| crystal | case | theory | remark | result |
|---|---|---|---|---|
| 5-cation-layer free-standing (111) slab of cubic P-43m ZrO2 | each surface carrying 4 added H2O per 45 Å² | PBEsol on r2SCAN+rVV10 geometries | not checked against measurements; the film left that phase as it relaxed, and what it became depends on the search | slab energy in excess of the bulk crystal and free H2O at 0 K, divided by the total area of both surfaces -0.425 J m⁻²; formation energy relative to monoclinic P21/c bulk and gas-phase H2O at 0 K -19.6 meV per cation |
| slab model of the tetragonal Hf0.5Zr0.5O2 (110) surface (P42/nmc, free-standing, 3 cation layers) | indexing cell: 3.6 × 3.6 × 5.2 Å, cation order: alternating Hf/Zr planes, adsorbates: none | PBEsol on r2SCAN+rVV10 geometries | not checked against measurements; the film left that phase as it relaxed, and what it became depends on the search | surface excess energy per unit area relative to the parent crystal, averaged over both sides 1.329 J m⁻²; E_rel (reference: bulk monoclinic P21/c) 832.1 meV per cation; abs. face-to-face vacuum-level offset 0.01 eV |
| a free-standing (011) film of 16 cation layers cut from polar orthorhombic (Pca21) HfO2 | polar axis c, bare, faces named by its polarization as cut | LDA on r2SCAN+rVV10 geometries | not checked against measurements; the film left that phase as it relaxed, and what it became depends on the search; the phase may yet survive in DFT; a lower form may have been missed | surface excess energy per unit area relative to the parent crystal, averaged over both sides 1.917 J m⁻²; E_rel (reference: bulk monoclinic P21/c) 326.3 meV per cation; vacuum level of the positively polarized surface relative to the negatively polarized surface 0.00 eV |